DFT results

TiTaC2 (space group Fd-3m) / GGA-PBEsol / V/N: 10.5 Å3/atom
Co3NiSi8 (space group C2/m), -1% biaxial strain in the (001) plane / GFN1-xTB (tight binding) / V/N: 13.8 Å3/atom
Pb2FeNbO6 (space group Amm2) / PET-OMat-S (machine-learned potential) (remark: without LO-TO splitting) / highest Γ-point phonon frequency: 672 1/cm
PbZnS2 (space group P3m1) / GGA-PBE / electron effective mass m*: 0.45 m0